Task: estimate the PBEsol on rescaled r2SCAN geometries result for a free-standing (100) nanofilm (thickness 1.29 nm) of NiAl (space group Pm-3m, No. 221) (9 atomic layers thick, Al-terminated top and bottom, top side covered with 6.1 ordered F adatoms per nm²) (remark: not checked against measurements).
Answer: E_ads per F atom (vs. ½ F2, negative = exothermic, ZPE excluded) -4.58 eV

Task: estimate the HSE06 (relaxed in HSE06) result for O interstitial in amorphous In-Ga-Zn-O (In:Ga:Zn = 3:1:2) (local structure when q = 0: peroxide unit, one O bound to Zn/In/In at 2.16/2.21/2.40 Å, the other to In/In at 2.12/2.25 Å) (remark: a learned potential made the glass; not checked against measurements, and a related check on crystals missed; one site in one model; includes a lasting rearrangement of the glass).
Answer: effective electron correlation energy (U) -0.70 eV

Task: estimate the PBE0-D3(BJ) result for gaseous Te(NEtMe)2.
Answer: Te-N bond length (central atom to ligand) 2.003 Å, partial charge on the central Te from IAO population analysis 0.59 e and net atomic charge of the central tellurium atom by Bader partitioning 0.92 e

Task: estimate the HSE result for Al on Ga's site next to interstitial O in β-Ga2O3 (space group C2/m) (charge -1, spin 1/2, on the Ga site with 6 O at a mean 2.00 Å, about C1 symmetry, nucleus: O with 2 Ga at 1.99 to 2.00 Å and 2 O at 2.12 to 2.13 Å, part of the defect and with the most spin) (remark: this charge is never the stable one).
Answer: Np↑ − Np↓ in the atom's PAW sphere 0.611 electrons

Task: estimate the PBEsol ΔSCF on r2SCAN+rVV10 geometries result for a surface Hf atom (bonded to 6 O, and to O of the adsorbate; 1.3 Å below the adsorbate-free surface's top heavy atom; one of 2 alike) beside intact adsorbed HCOOH on HfO2(-111) (monoclinic, clean surface) (adsorbate coverage of 0.76 per nm²) (remark: its lab check passed, but had no case like this; its calibration, in a metal, may not carry over; at best metastable, as a reacted form is lower; less sure for a transition metal in a compound).
Answer: Hf 4f7/2 XPS peak position on a binding-energy scale zeroed at the adsorbate-free surface's vacuum level and calibrated with one measured line 21.28 eV

Task: estimate the transition-state theory on HSE06-D3(BJ)//r2SCAN+rVV10 result for the reaction SiMe3(NMe2) → SiMe3* + NMe2* (SiMe3(NMe2) = (dimethylamino)trimethylsilane) on OH-terminated wurtzite ZnO(0001) with a bridging hydroxyl density of 5.6 nm⁻² (surface cell area 1.08 nm², p = 10 Pa) (remark: r2SCAN+rVV10 missed its lab check on sticking probabilities; other bonds change too; the polar slab has an unscreened field; the saddle may be that of another motion).
Answer: log kb (base 10, backward reaction, s⁻¹) at 250 °C -3.2

Task: estimate the LAK on r2SCAN geometries result for an O atom (bonded to 1 In and 2 Ga; 3.90 Å from the defect) at an O vacancy holding one H (charge -1; as H on metal; the missing O was bonded to 2 In and 1 Ga; nearest metals Ga at 1.5 Å, In at 2.0 Å, In at 2.4 Å, Ga at 3.0 Å and Ga at 3.4 Å) in non-crystalline In-Ga oxide of metal composition In:Ga = 1:2 (remark: such values missed their lab check; a learned potential made the glass; metals trap two of the electrons, and in HSE06 such forms are almost never as stable as charge +1).
Answer: oxygen-17 quadrupolar coupling C_Q 4.75 MHz

Task: estimate the rev-vdW-DF2 result for the reaction Ni(PF3)4(gas) + 1/3 Si3H8(gas) ⟶ NiSi(solid) + 4 PF3(gas) + 4/3 H2(gas) (remark: this method missed its lab check, putting depositions too far uphill).
Answer: ΔE_rxn (electronic) 0.65 eV, reaction free energy at 200 °C with each gas at 1 bar -2.34 eV, reaction free energy at 300 °C with each gas at 1 bar -2.90 eV and reaction free energy at 400 °C with each gas at 1 bar -3.44 eV

Task: estimate the r2SCAN+rVV10 result for Y-doped wurtzite AlN with Y on 8.33% of cation sites, filling adjacent (0001) planes one after another (Al44Y4N48 supercell, zero stress, monodomain) (remark: not checked against measurements).
Answer: piezoelectric stress coefficient e33 1.55 C m⁻², piezoelectric stress coefficient e31 -0.57 C m⁻², piezoelectric stress coefficient e15 -0.41 C m⁻² and clamped-film piezoelectric coefficient e31,f -1.11 C m⁻²

Q: What does rev-vdW-DF2 give for SiCl2I on Si-terminated C54-TiSi2(111)?
A: The q_ads (Bader) is -0.49 e, the ΔΦ_ads at an area of 1.36 nm² per adsorbate is 0.49 eV and the highest adsorbate normal-mode frequency (harmonic approximation) is 465 cm⁻¹.

Task: estimate the PBE0-D3(BJ)//ωB97X-D3(BJ) result for the gas-phase dissociative ionization e⁻ + SnCpCl3 → SnCl3⁺ + Cp + 2 e⁻ (remark: not checked against measurements).
Answer: thermochemical reaction threshold ΔE(0 K) 10.83 eV

Q: What does RPBE ΔSCF on r2SCAN+rVV10 geometries give for a C atom (in C4MoO4; bonded to O and Mo, and to Ir of the surface) of reacted Mo(CO)6 (split into C4MoO4 (on Ir) and 2 × CO (on Ir)) on pristine Ir(111) (adsorbate coverage of 0.98 per nm²) (remark: its lab check passed, but had no case like this; other products may be lower)?
A: The C 1s binding energy (referenced to the Fermi level, calibrated to one measured line) is 285.30 eV.